Simulation summary

According to DD-RSH-CAM, K_i in 2H-MoTe2 (P63/mmc, no. 194) has a minimum K–Te interatomic distance in charge state +1 of 2.97 Å and a minimum K–Te interatomic distance in charge state 0 of 2.96 Å.